Computed values

1. C54 titanium disilicide(001) slab, 10.7 Å film: PBEsol (remark: doubtful: it includes the strain energy of another functional's geometry) surface formation energy 2.15 J m⁻²
2. lanthanum lutetium nitride LaLuN₂ [P4/mmm, No. 123], (110) face, 12.4 Å film: LDA surface formation energy 0.62 J m⁻²